Computed values

formula  space group  system  theory  D(E) averaged from about 0.2 eV below to about 0.2 eV above EF [states/eV per atom]
monoclinic IrAl7  C2/m  at a pressure of 3 GPa  DFT-PBEsol  0.416